Simulation summary

Task: estimate the HSE06 on r2SCAN geometries result for an O atom (bonded to 3 In and 1 Zn at 2.05 to 2.15 Å) in low-density amorphous InGaZnO4 (5.53 g/cm³) (quenched sample no. 6, free of defects) (remark: such values missed their lab check; a learned potential made the glass).
Answer: ¹⁷O NMR quadrupolar coupling parameter C_Q -3.09 MHz